- BaP$_{2}$TeO$_{8}$ [C2/m]: r²SCAN m$_{h}$* along b 1.4 mₑ, a-axis hole effective mass 3.3 mₑ
- BaYAgS3 [Cmcm]: r²SCAN average electron effective mass 0.73 mₑ
- Ni$_{2}$CuZn [P4/mmm]: r²SCAN absorption cross section per unit volume of a small sphere in water from 400 to 700 nm 21 μm²/μm³, absorption cross section per unit volume of a small sphere in water from 700 to 1350 nm 4.5 μm²/μm³
- LaCu6 [Pnma]: r²SCAN formation energy -0.11 eV per atom